{"compound": "NbN", "space_group": "P-6m2", "system": "H_i diffusion, tunneling neglected, along the fastest direction [001]", "method": "RPBE + harmonic transition-state theory on rescaled r2SCAN geometries and vibrations", "remark": "not checked against measurements", "log10 of the diffusion coefficient in m²/s at 100 °C": -22.3, "log10 of the diffusion coefficient in m²/s at 400 °C": -14.7, "log10 of the diffusion coefficient in m²/s at 800 °C": -11.1, "activation energy for diffusion from the Arrhenius slope at 400 °C [eV]": 1.27, "log10 of the diffusion pre-exponential factor D0 (m²/s) at 400 °C": -5.2}
{"compound": "one carbon atom introduced into the amorphous Ta4N5 structure", "system": "averaged over the simulated samples, no tunneling contribution", "method": "PBEsol + harmonic transition-state theory on rescaled r2SCAN geometries and vibrations", "remark": "not checked against measurements; the glass itself settled at a site, which makes this unsure; for H in metallic glasses such barriers are mostly above the measured ones; a learned potential made the glass; may be off by several orders of magnitude", "log10 of the diffusion coefficient in m²/s at 25 °C": -59.2, "log10 of the diffusion coefficient in m²/s at 100 °C": -48.6, "log10 of the diffusion coefficient in m²/s at 400 °C": -30.0}
{"compound": "Ir", "space_group": "Fm-3m", "system": "S_i diffusion", "method": "r2SCAN + harmonic transition-state theory", "remark": "not checked against measurements; the small cell strains the interstitial, raising its energy; the small cell strains the saddle, raising its energy; most of the impurity would be trapped at vacancies, so a measured diffusivity would be lower", "log10 of the diffusion coefficient in m²/s at 100 °C": -31.6, "log10 of the diffusion coefficient in m²/s at 400 °C": -20.3, "log10 of the diffusion coefficient in m²/s at 800 °C": -15.0, "activation energy for diffusion from the Arrhenius slope at 400 °C [eV]": 1.88, "log10 of the diffusion pre-exponential factor D0 (m²/s) at 400 °C": -6.2}
{"compound": "one oxygen atom introduced into the amorphous Ta50N32O18 structure", "system": "averaged over the simulated samples, no tunneling contribution", "method": "r2SCAN + harmonic transition-state theory", "remark": "not checked against measurements; the chain of hops may not join up in DFT; exchange with the host's own atoms wasn't searched, and may be easier; for H in metallic glasses such barriers are mostly above the measured ones; a learned potential made the glass; may be off by several orders of magnitude", "log10 of the diffusion coefficient in m²/s at 25 °C": -47.7, "log10 of the diffusion coefficient in m²/s at 100 °C": -39.4, "log10 of the diffusion coefficient in m²/s at 400 °C": -24.8}
{"compound": "IrSi", "space_group": "Pnma", "system": "H migration by the interstitial mechanism, no tunneling, in the fastest direction, along [010]", "method": "r2SCAN + harmonic transition-state theory", "remark": "not checked against measurements", "log10 of the diffusion coefficient in m²/s at 100 °C": -12.1, "log10 of the diffusion coefficient in m²/s at 400 °C": -9.6, "log10 of the diffusion coefficient in m²/s at 800 °C": -8.5, "activation energy for diffusion from the Arrhenius slope at 400 °C [eV]": 0.41, "log10 of the diffusion pre-exponential factor D0 (m²/s) at 400 °C": -6.5}
{"compound": "AlMo3", "space_group": "Pm-3n", "system": "F_i diffusion", "method": "r2SCAN+rVV10 + harmonic transition-state theory on rescaled r2SCAN geometries and vibrations", "remark": "not checked against measurements", "log10 of the diffusion coefficient in m²/s at 100 °C": -12.2, "log10 of the diffusion coefficient in m²/s at 400 °C": -9.8, "log10 of the diffusion coefficient in m²/s at 800 °C": -8.7, "activation energy for diffusion from the Arrhenius slope at 400 °C [eV]": 0.39, "log10 of the diffusion pre-exponential factor D0 (m²/s) at 400 °C": -6.9}
{"compound": "Hf", "space_group": "P6_3/mmc", "system": "N_i diffusion, approximately isotropic, value for the fastest direction", "method": "r2SCAN+rVV10 + harmonic transition-state theory on rescaled r2SCAN geometries and vibrations", "remark": "the same calculation in r2SCAN missed its lab check on diffusivities", "log10 of the diffusion coefficient in m²/s at 100 °C": -44.7, "log10 of the diffusion coefficient in m²/s at 400 °C": -27.5, "log10 of the diffusion coefficient in m²/s at 800 °C": -19.5, "activation energy for diffusion from the Arrhenius slope at 400 °C [eV]": 2.86, "log10 of the diffusion pre-exponential factor D0 (m²/s) at 400 °C": -6.0}
{"compound": "TiSi2", "space_group": "Fddd", "system": "O_i diffusion, slowest diffusion axis, ∥ [010], shortest cell edge a, longest c", "method": "r2SCAN + harmonic transition-state theory", "remark": "not checked against measurements; reaching this path from the most stable site may cost more", "log10 of the diffusion coefficient in m²/s at 100 °C": -14.2, "log10 of the diffusion coefficient in m²/s at 400 °C": -10.9, "log10 of the diffusion coefficient in m²/s at 800 °C": -9.4, "activation energy for diffusion from the Arrhenius slope at 400 °C [eV]": 0.55, "log10 of the diffusion pre-exponential factor D0 (m²/s) at 400 °C": -6.9}
{"compound": "Ta2N", "space_group": "P-31m", "system": "O_i diffusion, fast-diffusion direction, parallel to the (001) plane", "method": "PBEsol + harmonic transition-state theory on rescaled r2SCAN geometries and vibrations", "remark": "not checked against measurements", "log10 of the diffusion coefficient in m²/s at 100 °C": -25.9, "log10 of the diffusion coefficient in m²/s at 400 °C": -17.2, "log10 of the diffusion coefficient in m²/s at 800 °C": -13.2, "activation energy for diffusion from the Arrhenius slope at 400 °C [eV]": 1.44, "log10 of the diffusion pre-exponential factor D0 (m²/s) at 400 °C": -6.4}
{"compound": "HfN", "space_group": "Fm-3m", "system": "H_i diffusion, without tunneling correction", "method": "RPBE + harmonic transition-state theory on rescaled r2SCAN geometries and vibrations", "remark": "not checked against measurements", "log10 of the diffusion coefficient in m²/s at 100 °C": -24.0, "log10 of the diffusion coefficient in m²/s at 400 °C": -15.9, "log10 of the diffusion coefficient in m²/s at 800 °C": -12.2, "activation energy for diffusion from the Arrhenius slope at 400 °C [eV]": 1.35, "log10 of the diffusion pre-exponential factor D0 (m²/s) at 400 °C": -5.8}
{"compound": "Nb", "space_group": "Im-3m", "system": "C_i diffusion", "method": "PBEsol + harmonic transition-state theory on rescaled r2SCAN geometries and vibrations", "remark": "the same calculation in r2SCAN missed its lab check on diffusivities", "log10 of the diffusion coefficient in m²/s at 100 °C": -25.9, "log10 of the diffusion coefficient in m²/s at 400 °C": -17.3, "log10 of the diffusion coefficient in m²/s at 800 °C": -13.3, "activation energy for diffusion from the Arrhenius slope at 400 °C [eV]": 1.43, "log10 of the diffusion pre-exponential factor D0 (m²/s) at 400 °C": -6.6}
{"compound": "Co", "space_group": "Fm-3m", "system": "B_i diffusion, ferromagnetic state", "method": "PBEsol + harmonic transition-state theory on rescaled RPBE geometries and vibrations", "remark": "the same calculation in RPBE missed its lab check on diffusivities", "log10 of the diffusion coefficient in m²/s at 100 °C": -26.8, "log10 of the diffusion coefficient in m²/s at 400 °C": -17.4, "log10 of the diffusion coefficient in m²/s at 800 °C": -13.0, "activation energy for diffusion from the Arrhenius slope at 400 °C [eV]": 1.57, "log10 of the diffusion pre-exponential factor D0 (m²/s) at 400 °C": -5.7}
{"compound": "Os", "space_group": "P6_3/mmc", "system": "H_i diffusion, over-barrier hopping only, D_min direction, lying in the (001) plane", "method": "r2SCAN+rVV10 + harmonic transition-state theory on rescaled r2SCAN geometries and vibrations", "remark": "the same calculation in r2SCAN missed its lab check on activation energies", "log10 of the diffusion coefficient in m²/s at 100 °C": -17.3, "log10 of the diffusion coefficient in m²/s at 400 °C": -12.3, "log10 of the diffusion coefficient in m²/s at 800 °C": -10.0, "activation energy for diffusion from the Arrhenius slope at 400 °C [eV]": 0.83, "log10 of the diffusion pre-exponential factor D0 (m²/s) at 400 °C": -6.1}
{"compound": "W", "space_group": "Im-3m", "system": "S_i diffusion", "method": "PBEsol + harmonic transition-state theory on rescaled r2SCAN geometries and vibrations", "remark": "not checked against measurements; the barrier differs much at the rougher settings that chose the path; most of the impurity would be trapped at vacancies, so a measured diffusivity would be lower", "log10 of the diffusion coefficient in m²/s at 100 °C": -10.6, "log10 of the diffusion coefficient in m²/s at 400 °C": -9.0, "log10 of the diffusion coefficient in m²/s at 800 °C": -8.3, "activation energy for diffusion from the Arrhenius slope at 400 °C [eV]": 0.26, "log10 of the diffusion pre-exponential factor D0 (m²/s) at 400 °C": -7.1}
{"compound": "ScAl3", "space_group": "Pm-3m", "system": "Ar_i diffusion, in its equilibrium configuration Ar kicks out a host Al atom and occupies its site", "method": "r2SCAN+rVV10 + harmonic transition-state theory on rescaled r2SCAN geometries and vibrations", "remark": "not checked against measurements; the small cell strains the interstitial, raising its energy; most of the impurity would be trapped at vacancies, so a measured diffusivity would be lower", "log10 of the diffusion coefficient in m²/s at 100 °C": -32.8, "log10 of the diffusion coefficient in m²/s at 400 °C": -21.3, "log10 of the diffusion coefficient in m²/s at 800 °C": -16.0, "activation energy for diffusion from the Arrhenius slope at 400 °C [eV]": 1.91, "log10 of the diffusion pre-exponential factor D0 (m²/s) at 400 °C": -7.0}
{"compound": "TiAl3", "space_group": "I4/mmm", "system": "B migration by the interstitial mechanism, in the slowest direction, along [001]", "method": "r2SCAN + harmonic transition-state theory", "remark": "not checked against measurements", "log10 of the diffusion coefficient in m²/s at 100 °C": -32.3, "log10 of the diffusion coefficient in m²/s at 400 °C": -20.2, "log10 of the diffusion coefficient in m²/s at 800 °C": -14.6, "activation energy for diffusion from the Arrhenius slope at 400 °C [eV]": 2.01, "log10 of the diffusion pre-exponential factor D0 (m²/s) at 400 °C": -5.1}